Simulation summary

Q: What does r²SCAN give for YTi2Al4(110) surface (I4/mmm, tetragonal) (YAl2-terminated, with Al beneath and, on the other side, Al-terminated, with 2 Ti beneath)?
A: The surface energy γ̄ (mean of top and bottom surfaces) is 1.62 J/m2 and the average tensile surface stress (τ_11 + τ_22)/2 is 1.8 N/m.